| Crystal | Space group | System | Method | CBM depth below vacuum [eV] |
|---|---|---|---|---|
| SrCaZn2F8 | I-4 | (001) surface, ending in 2 F over CaZn, from the bulk band edges | hybrid DFT (HSE06) | 2.45 |
| ordered Mg0.5Cd0.5Te | #160 | (10-14) face, top layer a half-occupied layer of MgCd, then 2 Te, from the bulk band edges | r²SCAN+rVV10 | 4.24 |